DFT results

## bare W(110), surface W atom (bonded to H and 10 W; level with the adsorbate-free surface's top heavy atom) beside intact adsorbed ZrCp(NMe2)3, coverage 0.88 per nm²
r²SCAN+rVV10 results
remark: partly dissociated, with a bond stretched by over 18%
bonded W–H distance: 2.22 Å
d_min(W–W): 2.68 Å
largest bond length d(W–W): 3.20 Å